DFT results

PBE predicts that a (10-10) slab of wurtzite InP (7.3 Å slab) has a mean NN distance of 2.526 angstrom, an extent of the slab's atomic coordinates along the surface normal of 5.447 angstrom and a smallest interatomic separation of 2.487 angstrom. PBEsol gives a (001) slab of Nb₂MgO₅ (space group Cmcm) (14.7 Å slab) a mean NN distance of 1.935 angstrom, an extent of the slab's atomic coordinates along the surface normal of 13.28 angstrom and a smallest interatomic separation of 1.788 angstrom. rev-vdW-DF2 predicts that a free-standing 2D crystal of GeSb₂SeTe₃ (space group R3m) (layer count 1) has a mean NN distance of 2.947 angstrom, a separation of the outermost nuclei along the surface normal of 10.87 angstrom and a lattice parameter a of 4.181 angstrom. r2SCAN predicts that a (0001) slab of α-quartz BeF₂ (space group P3₁21) (5.2 Å slab) has a mean NN distance of 1.469 angstrom, an extent of the slab's atomic coordinates along the surface normal of 4.218 angstrom and a smallest interatomic separation of 1.402 angstrom. PBE predicts that a (001) slab of NbTiN₂ (space group I4₁/amd) (4.3 Å slab) has a mean NN distance of 2.136 angstrom, an extent of the slab's atomic coordinates along the surface normal of 2.389 angstrom and a smallest interatomic separation of 2.117 angstrom. LDA gives a (11-20) slab of CoScTeSe (space group P3m1) (3.7 Å slab) a mean NN distance of 2.415 angstrom, an extent of the slab's atomic coordinates along the surface normal of 2.813 angstrom and a smallest interatomic separation of 2.286 angstrom. PBE+D3(BJ) gives a free-standing 2D crystal of Ge₂MoCrTe₆ (space group R3) (layer count 1) a mean NN distance of 2.603 angstrom, a separation of the outermost nuclei along the surface normal of 3.509 angstrom and a lattice parameter a of 6.848 angstrom. r2SCAN predicts that a (10-10) slab of AgYMg (space group P-62m) (19.6 Å slab) has a mean NN distance of 2.913 angstrom, an extent of the slab's atomic coordinates along the surface normal of 18.39 angstrom and a smallest interatomic separation of 2.788 angstrom. PBEsol predicts that a (11-20) slab of CuAgI₂ (space group P3m1) (4.3 Å slab) has a mean NN distance of 2.544 angstrom, an extent of the slab's atomic coordinates along the surface normal of 2.857 angstrom and a smallest interatomic separation of 2.490 angstrom. PBEsol gives the (110) surface of TiAl (space group Pmmm) (9.5 Å film) a mean NN distance of 2.729 angstrom, an extent of the slab's atomic coordinates along the surface normal of 7.334 angstrom and a smallest interatomic separation of 2.670 angstrom. PBEsol gives a (11-20) slab of Al₂InYN₄ (space group R3m) (7.8 Å slab) a mean NN distance of 2.043 angstrom, an extent of the slab's atomic coordinates along the surface normal of 6.896 angstrom and a smallest interatomic separation of 1.884 angstrom. PBEsol gives a (111) slab of fluorite-type NiSi₂ (12.4 Å slab) a mean NN distance of 2.313 angstrom, an extent of the slab's atomic coordinates along the surface normal of 10.66 angstrom and a smallest interatomic separation of 2.294 angstrom.